DFT results

Formula	Symmetry	Case	Functional	Remark	Phonon frequency (below which 50% of the heat is carried) [THz]	Phonon mean free path (below which 50% of the heat is carried) [nm]
3C-SiC	F-43m	Cd on C's site, charge +4, no free-carrier scattering, 1e20 defects/cm³, 300 K, relaxation-time approximation	HSE06 (partly with r²SCAN force constants) + T-matrix and Boltzmann transport	the same calculation in r2SCAN missed its lab check on dopants that give free carriers; the defect's scattering is probably a little low; from a small supercell, whose images affect the defect strongly; rough, as an atom is too loosely held to be harmonic	4.5	360
aluminium nitride	-	tin-on-aluminum substitution (Sn(Al)), charge state +1, free-carrier scattering neglected, defect concentration 1 × 10²⁰ cm⁻³, T = 300 K, RTA	PBEsol (partly with r²SCAN force constants) + T-matrix and Boltzmann transport	the same calculation in r2SCAN missed its lab check on dopants that give free carriers; the defect's scattering is probably a little low	6.3	62
beta-gallia	-	arsenic-on-gallium substitution (As(Ga)), 1×10²⁰ cm⁻³ neutral defects on octahedrally coordinated Ga sites, at 300 K within the relaxation time approximation	r²SCAN + T-matrix and Boltzmann transport	this method missed its lab check	2.1	87
cubic aluminium phosphide	-	oxygen-on-phosphorus substitution (O(P)), charge state -1, off-center O, free-carrier scattering neglected, defect concentration 1×10²⁰ cm⁻³, 300 K, RTA	HSE06 (partly with r²SCAN force constants) + T-matrix and Boltzmann transport	the same calculation in r2SCAN missed its lab check on dopants that give free carriers; the defect's scattering is probably a little low	2.1	350
rutile germanium oxide	-	nitrogen-on-oxygen substitution (N(O)), charge state -1, free-carrier scattering neglected, defect concentration 1 × 10²⁰ cm⁻³, T = 300 K, RTA	HSE06 (partly with r²SCAN force constants) + T-matrix and Boltzmann transport	the same calculation in r2SCAN missed its lab check on dopants that give free carriers; the defect's scattering is probably a little low	3.9	72
zinc-blende Ge0.5Si0.5	-	zinc-on-silicon substitution (Zn(Si)), modeled as ordered, q = -2 defects at 1E20/cm³, 300 K, single-mode relaxation-time approximation, no phonon scattering by electrons or holes	r²SCAN + T-matrix and Boltzmann transport	this method missed its lab check on dopants that give free carriers; the real, disordered material conducts heat much less well	1.6	820
cubic boron nitride	-	indium-on-boron substitution (In(B)), charge state 0, defect concentration 1×10²⁰ cm⁻³, T = 300 K, within the RTA	r²SCAN + T-matrix and Boltzmann transport	this method missed its lab check	12	84
gallium(III) phosphide	-	germanium-on-gallium substitution (Ge(Ga)), charge state +1, free-carrier scattering neglected, defect concentration 1 × 10²⁰ cm⁻³, T = 300 K, RTA	r²SCAN + T-matrix and Boltzmann transport	this method missed its lab check on dopants that give free carriers; the defect's scattering is probably a little low	2.0	810
elemental silicon	-	substitutional copper (Cu(Si)), charge state -1, free-carrier scattering neglected, defect concentration 1 × 10²⁰ cm⁻³, T = 300 K, RTA	HSE06 (partly with r²SCAN force constants) + T-matrix and Boltzmann transport	the same calculation in r2SCAN missed its lab check on dopants that give free carriers; rough, as its electronic state depends on the k-points; the force constants are rough	1.2	680
monoclinic hafnium dioxide	-	silicon-on-hafnium substitution (Si(Hf)), neutral charge state, relaxed off-site Si, defect density 1e20 cm^-3, relaxation time approximation at 300 K	PBEsol (partly with r²SCAN force constants) + T-matrix and Boltzmann transport	the same calculation in r2SCAN missed its lab check; the host's anharmonic force constants fit less well than usual; rough, as an atom is too loosely held to be harmonic	2.7	14
gallium(III) nitride	-	phosphorus-on-gallium substitution (P(Ga)), charge state +2, free-carrier scattering neglected, defect concentration 1 × 10²⁰ cm⁻³, T = 300 K, RTA	r²SCAN + T-matrix and Boltzmann transport	this method missed its lab check on dopants that give free carriers; the defect's scattering is probably a little low	2.2	860
gallium(III) arsenide	-	copper interstitial (Cu(i)), charge state +1, free-carrier scattering neglected, defect concentration 1 × 10²⁰ cm⁻³, T = 300 K, RTA	r²SCAN + T-matrix and Boltzmann transport	this method missed its lab check on dopants that give free carriers; the defect's scattering is probably a little low; rough, as an atom is too loosely held to be harmonic	1.6	170
α-aluminium oxide	-	silver-on-aluminum substitution (Ag(Al)), charge state -2, off-center Ag, free-carrier scattering neglected, defect concentration 1×10²⁰ cm⁻³, 300 K, RTA	PBEsol (partly with r²SCAN force constants) + T-matrix and Boltzmann transport	the same calculation in r2SCAN missed its lab check on dopants that give free carriers; the defect's scattering is probably a little low; may not be converged in the phonon mesh	5.1	31
zinc-blende boron monophosphide	F-43m, no. 216	carbon-on-phosphorus substitution (C(P)), charge state -1, free-carrier scattering neglected, defect concentration 1 × 10²⁰ cm⁻³, T = 300 K, RTA	HSE06 (partly with r²SCAN force constants) + T-matrix and Boltzmann transport	the same calculation in r2SCAN missed its lab check on dopants that give free carriers; from a small supercell, whose images affect the defect strongly	4.9	720
magnesia	-	titanium-on-magnesium substitution (Ti(Mg)), charge state +2, free-carrier scattering neglected, defect concentration 1 × 10²⁰ cm⁻³, T = 300 K, RTA	PBEsol (partly with r²SCAN force constants) + T-matrix and Boltzmann transport	the same calculation in r2SCAN missed its lab check on dopants that give free carriers; the defect's scattering is probably a little low	5.5	34
aluminium antimonide	-	boron-on-antimony substitution (B(Sb)), charge state -2, free-carrier scattering neglected, defect concentration 1 × 10²⁰ cm⁻³, T = 300 K, RTA	PBEsol (partly with r²SCAN force constants) + T-matrix and Boltzmann transport	the same calculation in r2SCAN missed its lab check on dopants that give free carriers; the defect's scattering is probably a little low	0.98	650
diamond (carbon)	-	substitutional tellurium (Te(C)), charge state +2, free-carrier scattering neglected, defect concentration 1 × 10²⁰ cm⁻³, T = 300 K, RTA	PBEsol (partly with r²SCAN force constants) + T-matrix and Boltzmann transport	the same calculation in r2SCAN missed its lab check on dopants that give free carriers; from a small supercell, whose images affect the defect strongly	13	110
zinc-blende InAs	F-43m	Hf on In's site, charge +1, no free-carrier scattering, 1e20 defects/cm³, 300 K, relaxation-time approximation	HSE06 (partly with r²SCAN force constants) + T-matrix and Boltzmann transport	the same calculation in r2SCAN missed its lab check on dopants that give free carriers; the defect's scattering is probably a little low	1.0	340
zinc-blende AlAs	F-43m	interstitial Cu, charge +1, no free-carrier scattering, 1e20 defects/cm³, 300 K, relaxation-time approximation	HSE06 (partly with r²SCAN force constants) + T-matrix and Boltzmann transport	the same calculation in r2SCAN missed its lab check on dopants that give free carriers; the defect's scattering is probably a little low	1.5	230
c-indium sesquioxide	-	yttrium-on-indium substitution (Y(In)), 1×10²⁰ cm⁻³ of neutral defects at In(C2) sites, BTE-RTA at 300 K	PBEsol (partly with r²SCAN force constants) + T-matrix and Boltzmann transport	the same calculation in r2SCAN missed its lab check	1.5	120
IGZO	R3m, no. 160	tungsten-on-zinc substitution (W(Zn)), modeled as ordered, q = +4 defects at 1E20/cm³, 300 K, single-mode relaxation-time approximation, no phonon scattering by electrons or holes	PBEsol (partly with r²SCAN force constants) + T-matrix and Boltzmann transport	the same calculation in r2SCAN missed its lab check on dopants that give free carriers; the defect's scattering is probably a little low; the real, disordered material conducts heat much less well	1.1	380